First-principles data

Q: What does PBEsol give for NiSiSe [Pca2₁, #29]?
A: The net magnetic moment μ is 0.0 μB/atom.

Task: estimate the r2SCAN+rVV10 result for LaPS4 [P21/c].
Answer: net magnetic moment μ 0.0 μB/atom